DFT results

- CaBi2S2O2 [Cm]: SevenNet-0 (machine-learned potential) (remark: doubtful: the cell and its end members may not have kept one structure) mixing enthalpy with respect to C2/m CaBi2O4 and C2/m CaBi2S4 122.8 meV per atom